Calculated properties

tetragonal ZnNiErSi2 [No. 119] by r2SCAN (remark: 4f moments left out) => net magnetic moment μ 0.0 μB/atom
orthorhombic Bi28Sn11Sr28K4 [No. 16] by r2SCAN+rVV10 => D_calc 5.88 g/cm^3, decomposition energy (negative if stable) 73 meV per atom, E_coh 3.14 eV/atom
tetragonal TiHfO4 [No. 88] by r2SCAN => electronic dielectric permittivity εel (r2SCAN meta-GGA) 5.32
Bi(IO3)(SO4) [P21/c] by r2SCAN+rVV10 => shear elastic modulus 19 GPa, elastic modulus 50 GPa
cubic PtGeS [No. 198] by r2SCAN+rVV10 => formation energy per atom -0.7 eV/atom
monoclinic Au5Si3 [No. 12] by r2SCAN => current spin polarization P (majority minus minority) 0.00 %, smallest principal plasma frequency 2.84 eV, largest plasma energy ħω_p along any direction 4.19 eV, resistivity × mean free path (ρλ) 25.1 10⁻¹⁶ Ω m², ρ0λ along the optimal transport axis 18.6 10⁻¹⁶ Ω m², worst-axis ρλ product 34.8 10⁻¹⁶ Ω m²
cubic AlPtGe [No. 216] by PBEsol => net magnetic moment μ 0.0 μB/atom
orthorhombic Ta3Li3OS2F12 [No. 63] by r2SCANh (remark: without LO-TO splitting) => highest phonon wavenumber at q = 0 (without LO–TO splitting) 884 1/cm